DFT results

(001) tetragonal WSi2 surface (space group I4/mmm), 3.9 Å thick layer by MACE-MPA-0 (machine-learned potential) => surface formation energy 2.22 J/m2